We ran r²SCAN+rVV10 on InMnCuTe<sub>3</sub> (space group Cm) and found that its conduction-band effective mass is 0.48 m₀.

When C16H15BrN2O (space group P-1) is calculated with r²SCAN+rVV10, the conduction-band effective mass is 8.70 m₀.

We ran r²SCAN+rVV10 on Tl3Tb2HoTe6 (space group C2/m) and found that its conduction-band effective mass is 0.56 m₀.

We ran r2SCAN on CdCuRbF<sub>6</sub> (space group Imma) and found that its conduction-band effective mass is 3.70 m₀.

When WLaBa<sub>2</sub>O<sub>6</sub> (space group P2<sub>1</sub>/c) is calculated with r²SCAN+U, the conduction-band effective mass is 0.98 m₀.

When CuBiF<sub>6</sub> (space group C2/m) is calculated with r²SCAN+rVV10, the conduction-band effective mass is 10.00 m₀.

We ran r2SCAN on RbFrSeO<sub>3</sub> (space group P-3m1) and found that its conduction-band effective mass is 2.00 m₀.

We ran r2SCAN on CuZrS3 (space group P21/m) and found that its conduction-band effective mass is 2.30 m₀.

When Sc2AlMoO6 (space group R3) is calculated with r²SCAN+U, the conduction-band effective mass is 4.20 m₀.

When Ca8P5Cl (space group I-4) is calculated with r2SCAN, the conduction-band effective mass is 1.20 m₀.

When Ba<sub>7</sub>H<sub>12</sub>Cl<sub>2</sub> (space group P-6) is calculated with r2SCAN, the conduction-band effective mass is 1.70 m₀.

When InScMn<sub>2</sub>O<sub>6</sub> (space group R3) is calculated with r²SCAN+U, the conduction-band effective mass is 1.80 m₀.